DFT results

Calculations on rhombohedral Sn3Au8Ca (space group R3m) with HSE06 hybrid DFT yield a theoretical E_g of 0.00 eV.
Calculations on monoclinic TiUSe4 (space group P2/m) with HSE06 hybrid DFT yield a theoretical E_g of 0.81 eV.
Calculations on trigonal MnBa3Sb2O9 (space group P-3m1) with HSE06 hybrid DFT yield a theoretical E_g of 0.71 eV.
Calculations on orthorhombic ZnCa2As2 (space group Cmc2_1) with HSE06 hybrid DFT yield a theoretical E_g of 1.56 eV.
Calculations on tetragonal MoTiGd2O8 (space group I-4) with HSE06 hybrid DFT yield a theoretical E_g of 3.86 eV.
With HSE06 hybrid DFT, we obtain for NbBS (space group P-3m1) a theoretical E_g of 0.00 eV.
With HSE06 hybrid DFT, we obtain for tetragonal RhNiLaGe2 (space group I-4m2) a theoretical E_g of 0.00 eV.
With HSE06 hybrid DFT, we obtain for orthorhombic Al2Fe3V (space group Cmmm) a theoretical E_g of 0.00 eV.